MS2 predicts that CsCl-type RuSi (space group Pm-3m) (-2.4% uniaxial strain along [111]) has an average DOS within approximately ±0.2 eV of the Fermi level of 0.110 states/eV per atom. HSE06 gives orthorhombic hafnium molybdenum silicide HfMoSi (space group Ima2) an average DOS within approximately ±0.2 eV of the Fermi level of 0.384 states/eV per atom. AM05 gives tetragonal intermetallic MgCdCu (space group P4/nmm) (on the lattice of MgAgCu) an average DOS within approximately ±0.2 eV of the Fermi level of 0.218 states/eV per atom. rMS-RPBEl predicts that CdRhNiHg (space group F-43m) (on the lattice of CdRhNiIn) has an average DOS within approximately ±0.2 eV of the Fermi level of 0.369 states/eV per atom, a ⟨v_F⟩ of 5.088 10⁵ m/s and a largest atomic spin magnetic moment of 0.000 Bohr magnetons. HSE06 gives hexagonal tantalum zirconium carbide Ta3ZrC4 (space group P-6m2) an average DOS within approximately ±0.2 eV of the Fermi level of 0.297 states/eV per atom. r2SCAN+D3(BJ)-ATM predicts that hexagonal strontium copper germanide SrCuGe (space group P6_3/mmc) (-0.8% biaxial strain in the (11-20) plane) has an average DOS within approximately ±0.2 eV of the Fermi level of 0.748 states/eV per atom, an E(ε) − E(0) of 0.935 meV per atom and a direction-averaged in-plane stress σ_ip (positive for tension) of -0.772 GPa. r²SCAN gives hexagonal intermetallic SrAl (space group P6_3/mmc) (remark: doubtful) an average DOS within approximately ±0.2 eV of the Fermi level of 0.420 states/eV per atom. r²SCAN gives orthorhombic intermetallic Rh3PtAl4 (space group Pmmm) (at 6 GPa) an average DOS within approximately ±0.2 eV of the Fermi level of 0.252 states/eV per atom. OFR2 gives Nb5C2N3 (space group P-6m2) an average DOS within approximately ±0.2 eV of the Fermi level of 0.447 states/eV per atom. HSE06 predicts that Ti2Se (space group P63/mmc) (-3.6% biaxial strain in the (0001) plane, other dimensions held) has an average DOS within approximately ±0.2 eV of the Fermi level of 0.356 states/eV per atom, an E(ε) − E(0) of 40.40 meV per atom and a direction-averaged in-plane stress σ_ip (positive for tension) of -11.54 GPa. GGA-PBEsol gives hexagonal intermetallic LaNi3Cu2 (space group P6/mmm) (-1.2% biaxial strain in the (0001) plane) an average DOS within approximately ±0.2 eV of the Fermi level of 0.578 states/eV per atom, an E(ε) − E(0) of 3.569 meV per atom and a direction-averaged in-plane stress σ_ip (positive for tension) of -3.381 GPa. rMS-RPBEl predicts that BaIr2Cd (space group R-3m) has an average DOS within approximately ±0.2 eV of the Fermi level of 0.747 states/eV per atom.